First-principles data

## B2 AgCd
r²SCAN results
electronic density of states at the Fermi level N(E$_F$): 0.25 per eV per atom

## Zr$_2$CuGa$_3$ in Cm
r²SCAN results
electronic density of states at the Fermi level N(E$_F$): 0.33 per eV per atom

## La$_3$Ge$_3$Si$_2$ in Cmcm
r²SCAN results
electronic density of states at the Fermi level N(E$_F$): 0.49 per eV per atom

## Ca$_3$Ag$_2$Au in Cmmm
r²SCAN results
electronic density of states at the Fermi level N(E$_F$): 0.76 per eV per atom

## Ba$_3$PdIn$_3$Sn$_2$ in P-62m
r²SCAN results
electronic density of states at the Fermi level N(E$_F$): 0.57 per eV per atom

## NiIr$_8$ in I4/mmm
r²SCAN results
electronic density of states at the Fermi level N(E$_F$): 1.06 per eV per atom

## Mn$_2$NiZn$_9$ in P-1
r²SCAN results
electronic density of states at the Fermi level N(E$_F$): 0.31 per eV per atom

## Mg$_2$Ni$_4$Ga$_3$ in Cmce
r²SCAN results
electronic density of states at the Fermi level N(E$_F$): 0.45 per eV per atom